OsAl (Pm-3m, cubic), vacancy-mediated Sb diffusion, substituting for Al, as a complex with a vacant Al site; optB86b-vdW on r2SCAN geometries (remark: not checked against measurements; an upper bound; activation energies built on it missed their lab check); migration barrier in all three dimensions: 3.73 eV; E_saddle,max (solute hops) − E_min (solute–vacancy pair): 3.49 eV
a single Pt adatom on TiN(111), with a full layer of NH in the places of the next N; transition-state theory on rev-vdW-DF2 (remark: the same calculation in r2SCAN+rVV10 missed its lab check on barriers; the adatom is metastable, as it's lower once it enters or rearranges the surface; it has partly or wholly broken a bond of the surface; an idealized termination; the prefactor is assumed, and may be tenfold off); hopping rate per path in the easiest direction at 25 °C: 2.1e+10 s⁻¹; hopping rate per path in the easiest direction at 100 °C: 8.3e+10 s⁻¹; hopping rate per path in the easiest direction at 250 °C: 4.3e+11 s⁻¹